Computed values

compound; symmetry; case; method; remark; result
cubic MgScCu4; F-43m, #216; Ag-on-Mg substitution, doped with 25% silver; r2SCAN meta-GGA; -; DOS within ~0.4 eV of EF 0.493 states/eV per atom
monoclinic Cu6As2PS7; Cc, #9; pair in the middle configuration; WC; doubtful: it includes the strain energy of another functional's geometry; pair interaction energy E_int (negative values indicate attraction) 0.030 eV
tetragonal EuFe2P2; I4/mmm, #139; neutral P vacancy defect, 25-atom host supercell; DFT (PBEsol); -; "average displacement of first-nearest-neighbor atoms away from the defect site -0.063 Å; maximum host-atom displacement Δr_max 0.079 Å"
orthorhombic Mg3NiO4; Cmmm, #65; -; r2SCAN meta-GGA; -; magnetic moment 0.25 μ_B/atom
tetragonal Be2GeSiAs4; I-4, #82; -; DFT (PBEsol); -; formation energy per atom -0.18 eV atom⁻¹
monoclinic V3Mo3B4; C2, #5; Ti-on-vanadium substitution (6-fold site), 1 of 9 replaced; r2SCAN+rVV10; -; ΔE_sub -0.34 eV
tetragonal RhPt4; I4/m, #87; -; r2SCAN meta-GGA; -; DOS within ~0.2 eV of EF 1.801 states/eV per atom
tetragonal Y2Rh3GaGe4; P-4m2, #115; neutral Ga antisite on the Rh site (4-fold site), 30-site supercell, all Δμ = 0 relative to the elemental phases; HSE06 hybrid DFT; doubtful: it includes the strain energy of another functional's geometry; formation energy 1.12 eV
monoclinic TiAlNb2C4; C2/m, #12; (010) face, 6.2 Å slab; DFT (PBEsol); -; E_surf 3.38 J/m^2
Ta2W2SSe7; P3m1; Bi substituting for Se (site 3 of 7), 1 in 21; MS0; -; DOS within ~0.4 eV of EF 0.480 states/eV per atom
tetragonal Ti3TaIn2; P4/mmm, #123; (110) face, 9.3 Å slab; HSE06 hybrid DFT; -; DOS within ~0.2 eV of EF 0.917 states/eV per atom
orthorhombic Sr2LaMg3Pd6Hg3; F222, #22; -; SevenNet-0 (machine-learned potential); -; compression modulus 67 GPa